Crystal; Space group; Method; Remark; Result
Ni2IrSi; P4/mmm; r²SCAN; -; "Ni 3d PDOS per atom integrated over occupied states 8.8; occupied Ni 3d band centre relative to EF -2.13 eV; Ir 5d PDOS per atom integrated over occupied states 8.1; occupied Ir 5d band centre relative to EF -3.55 eV; Si 3p PDOS per atom integrated over occupied states 2.9; occupied Si 3p band centre relative to EF -5.26 eV"
YZrSb; P4/nmm; r²SCAN+rVV10; metallic, and in good metals electrons carry most of the heat; "Wiedemann–Franz estimate of the electron thermal conductivity in r2SCAN at room temperature 17 W/m-K; bulk/shear modulus ratio 2.01; longitudinal sound velocity 4.74 km/s; vt 2.59 km/s; average elastic wave velocity vm 2.89 km/s; ΘD 293 K; minimum lattice thermal conductivity 0.64 W/m-K"
Ti4TaCo5; P4/mmm; r²SCAN; -; "real permittivity ε′ at 633 nm 13; imaginary part of the dielectric function at 633 nm 19"
zinc tellurite (ZnTeO3); Pbca; r²SCAN; -; "mean Zn Bader volume 10.2 Å3; mean Te Bader volume 18.6 Å3; mean O Bader volume 14.4 Å3"